First-principles data

ordered Si₀.₅Ge₀.₄Sn₀.₁ (Imm2), Si_{Sn}⁰ center, 50-atom cell | r2SCAN+rVV10 | calculated widest band gap in the vicinity of the Fermi level: 0.324 eV | calculated HOMO-LUMO energy gap ΔE_HL: 0.324 eV